[HISS] auricupride (AuCu₃): density of states within about 0.4 eV of the Fermi level = 0.205 states/eV per atom
[DFT (PBEsol)] Pb2Ti4O9ClF (Cm): volume = 13.5 Å³/atom
[r2SCAN+rVV10] Ti₃Co₄Al intermetallic (P4/mmm, no. 123): density of states within about 0.4 eV of the Fermi level = 0.400 states/eV per atom, spin polarisation near the Fermi level = 81.84 %, largest spin moment on one atom = 1.183 μB
[DFT (r2SCAN)] stannite-type Cu₂CdSiTe₄, iron incorporated on the copper sublattice, 1 in 8: lattice constant a = 6.157 Å, lattice constant c = 11.88 Å, mean distance from the doped site to its 4 nearest neighbours = 2.599 Å, change in volume per atom = 0.416 %
[hybrid DFT (HSE06)] H₆AlO₄I (C2/c, no. 15), germanium incorporated on the aluminum sublattice, 1 in 4: substitution energy = 6.27 eV
[r2SCAN+SOC] AuAl intermetallic (Pnma, no. 62), thallium incorporated on the aluminum sublattice, 12.5% Tl: density of states within about 0.4 eV of the Fermi level = 0.227 states/eV per atom
[HISS] GdCuO₂ (gadolinium copper oxide) (R3̄m, no. 166), (112̄0) face, 7.2 Å film: electron affinity = 1.30 eV
[DFT (r2SCAN)] pseudobrookite MgTi₂O₅, copper incorporated on the magnesium sublattice, 1 in 6: substitution energy = 5.25 eV